DFT results

bare amorphous Al2O3, reaction AlCl3(CO)2* + 3 H* (on O) → Al vacancy holding 3 H + AlCl3(CO)2(g) at a top Al atom (originally bonded to 3 O), 1.11 nm² cell
functional: ωB97M-V//r²SCAN+rVV10
remark: not checked against measurements; a state may be metastable; one patch of a glass that a learned potential made
ΔE_des of the etch product: 2.27 eV

amorphous-phase AlOF, reaction Al(py)2* + 3 F* → Al vacancy + AlF3(py)2(g) (py = pyridine) at a top Al atom (originally bonded to 4 F and 2 O), in a rebuilt form of the surface, 1.39 nm² cell
functional: HSE06-D3(BJ)//r²SCAN+rVV10
remark: not checked against measurements; a state may be metastable; crowded by its periodic images; one site of one small amorphous model
ΔE_des of the etch product: 3.33 eV

chlorinated monoclinic HfO2(-111), with 9.2 Cl per nm², reaction Hf(OiPr)* + 3 Cl* → Hf vacancy + HfCl3(OiPr)(g) at a top Hf atom (originally bonded to 4 O and 3 Cl), 1.31 nm² cell
functional: RPBE//r²SCAN+rVV10
remark: not checked against measurements; a state may be metastable; includes the strain of a crowded layer; may include a rearrangement of the surface
ΔE_des of the etch product: -0.43 eV

LiF(100), reaction Li(CH3CN)* + F* → Li vacancy + LiF(CH3CN)(g) at a top Li atom (originally bonded to 5 F), 1.18 nm² cell
functional: HSE06-D3(BJ)//r²SCAN+rVV10
remark: not checked against measurements
ΔE_des of the etch product: 3.76 eV

amorphous-phase AlF3, reaction AlH* + 2 F* → Al vacancy + AlHF2(g) at a top Al atom (originally bonded to 5 F), 1.39 nm² cell
functional: rev-vdW-DF2//r²SCAN+rVV10
remark: not checked against measurements; one site of one small amorphous model
ΔE_des of the etch product: 3.54 eV

SrF2(111), reaction Sr(CH3)2* → Sr vacancy + Sr(CH3)2(g) at a top Sr atom (originally bonded to 7 F), 1.29 nm² cell
functional: rev-vdW-DF2//r²SCAN+rVV10
remark: not checked against measurements
ΔE_des of the etch product: 5.39 eV

MgCl2(10-14), reaction Mg(NMe2)2* → Mg vacancy + Mg(NMe2)2(g) at a top Mg atom (originally bonded to 5 Cl), 1.56 nm² cell
functional: HSE06-D3(BJ)//r²SCAN+rVV10
remark: not checked against measurements
ΔE_des of the etch product: 4.33 eV

adsorbate-free wurtzite ZnO(10-10), reaction Zn(CF3COO)2* + 2 H* (on O) → Zn vacancy holding 2 H + Zn(CF3COO)2(g) at a top Zn atom (originally bonded to 3 O), 1.34 nm² cell
functional: RPBE//r²SCAN+rVV10
remark: not checked against measurements; a state may be metastable
ΔE_des of the etch product: 1.84 eV

β-ZrF4(100) with one added ZrF4 unit, reaction Zr(Me2amd)* + 3 F* → ZrF3(Me2amd)(g) (Me2amd = N,N'-dimethylacetamidinate) at the added Zr atom (originally bonded to 6 F), 1.54 nm² cell
functional: HSE06-D3(BJ)//r²SCAN+rVV10
remark: not checked against measurements
ΔE_des of the etch product: 2.42 eV

fluorinated β-Ga2O3(010), with 11.6 F per nm², reaction Ga(tfac)* + 2 F* → Ga vacancy + GaF2(tfac)(g) (tfac = trifluoroacetylacetonate) at a top Ga atom (originally bonded to 3 F and 2 O), 1.37 nm² cell
functional: r²SCAN+rVV10
remark: not checked against measurements; a state may be metastable; the surface is metastable, as it has a lower form
ΔE_des of the etch product: 4.92 eV

HfF4(100), reaction Hf(CH3)2* + 2 F* → Hf vacancy + HfF2(CH3)2(g) at a top Hf atom (originally bonded to 6 F), 1.52 nm² cell
functional: HSE06-D3(BJ)//r²SCAN+rVV10
remark: not checked against measurements
ΔE_des of the etch product: 3.00 eV

LaCl3(10-10), reaction La(CO)* + 3 Cl* → La vacancy + LaCl3(CO)(g) at a top La atom (originally bonded to 8 Cl), 1.96 nm² cell
functional: r²SCAN+rVV10
remark: not checked against measurements
ΔE_des of the etch product: 4.93 eV

NiCl2(10-14) slab with one more NiCl2 unit, reaction Ni(py)2* + 2 Cl* → NiCl2(py)2(g) (py = pyridine) at the added Ni atom (originally bonded to 4 Cl), 1.44 nm² cell
functional: RPBE//r²SCAN+rVV10
remark: not checked against measurements; a structure isn't fully relaxed; another spin state is close in energy
ΔE_des of the etch product: -0.15 eV

ZnF2(110), reaction Zn(CH3)* + F* → Zn vacancy + ZnF(CH3)(g) at a top Zn atom (originally bonded to 5 F), 1.65 nm² cell
functional: rev-vdW-DF2//r²SCAN+rVV10
remark: not checked against measurements
ΔE_des of the etch product: 1.91 eV

InF3(01-12), reaction InCl3* → In vacancy + InCl3(g) at a top In atom (originally bonded to 6 F), 1.17 nm² cell
functional: RPBE//r²SCAN+rVV10
remark: not checked against measurements; a state may be metastable
ΔE_des of the etch product: 1.43 eV

GaF3(01-12) slab with one more GaF3 unit, reaction Ga(hfac)* + 2 F* → GaF2(hfac)(g) at the added Ga atom (originally bonded to 6 F), 2.01 nm² cell
functional: RPBE//r²SCAN+rVV10
remark: not checked against measurements
ΔE_des of the etch product: 0.32 eV